First-principles data

Sr2Sn2SeS3 (space group I4/mmm) by GGA-PBEsol → enthalpy of formation -1.31 eV/atom
Sc<sub>4</sub>AsSe<sub>4</sub> (space group C2/m, no. 12) by LDA → mean atomic volume 21.0 Å³/atom
ZnSe2 (space group Fm-3m) by OFR2 → mean atomic volume 20.9 Å³/atom
intermetallic CrAu<sub>5</sub> (space group C2/m, no. 12), +2% strain along the [001] axis, no transverse cell relaxation by PET-OMat-S (machine-learned potential) → E<sub>strain</sub> 2.539 meV per atom, uniaxial normal stress (compression negative) 2.418 GPa
gallium sesquisulfide (space group Cm, no. 8) by MN12-L → computed bandgap energy 2.19 eV [lab value: Ga2S3 (Cc): band gap 3.2 eV]
intermetallic Cr<sub>2</sub>Ir<sub>3</sub>Pt<sub>3</sub> (space group Fmmm, no. 69) by GGA-PBEsol → mean atomic volume 13.9 Å³/atom
WTaSiGe<sub>3</sub> (space group C2, no. 5), using the WHfSiGe<sub>3</sub> cell parameters by GGA-PBEsol → computed bandgap energy 0.00 eV
ordered GaTe<sub>0.625</sub>Se<sub>0.375</sub> (space group Pm, no. 6), Pm site ordering, fraction of unlike pairs = 53% by B3PW91 (remark: doubtful: it includes the strain energy of another functional's geometry) → energy per atom referenced to the Pm-ordered phase with 36% unlike pairs -5.858 meV per atom
hafnium tungsten titanium silicide (HfWTi<sub>2</sub>Si<sub>4</sub>) (space group Pmm2, no. 25) by HSE → electronic density of states near the Fermi level (within about 0.2 eV) 0.350 states/eV per atom, VRH shear modulus G 80.72 GPa, Hill-averaged Young's modulus 207.8 GPa, Poisson's ratio (Voigt–Reuss–Hill average) 0.287, longitudinal wave velocity of the polycrystalline aggregate 5.924 km/s, transverse wave speed c<sub>T</sub> in a polycrystalline solid 3.238 km/s
CuGeSbSe (space group R3m, no. 160), using the CuGeAsSe cell parameters by HSE → electronic density of states near the Fermi level (within about 0.2 eV) 0.019 states/eV per atom
orthorhombic Ti3WCN2 (space group Imm2) by GGA-PBEsol → enthalpy of formation -1.22 eV/atom
strontium calcium tin sulfide (Sr<sub>4</sub>CaSnS<sub>6</sub>) (space group C2/m, no. 12) by r²SCAN → volumetric mass density 3.657 g cm⁻³, mean nearest-neighbor separation 2.944 Å, cell length a 7.318 Å, cell parameter along the b axis 12.63 Å, lattice parameter c 7.313 Å, cell angle beta (conventional cell) 109.5 deg
Ti<sub>2</sub>TaSiGe<sub>5</sub> (space group C2, no. 5) by PBEsol+DMFT → largest long-lived d-shell local moment in the paramagnetic state 0.100 μ_B, largest unscreened (instantaneous) d-shell local moment 1.631 μ_B, quasiparticle mass renormalization 1.081
uranium cobalt phosphide (UCo<sub>2</sub>P<sub>2</sub>) (space group P4/nmm, no. 129) by r²SCAN → bulk modulus K 188 GPa
yttrium palladium antimonide (YPd<sub>6</sub>Sb) (space group P4/mmm, no. 123), ε_[001] = +1.2%, uniaxial by OFR2 → electronic density of states near the Fermi level (within about 0.2 eV) 0.419 states/eV per atom
manganese molybdenum arsenide (MnMoAs<sub>2</sub>) (space group Pmn2<sub>1</sub>, no. 31), 90° magnetic spiral by HSE → computed bandgap energy 0.00 eV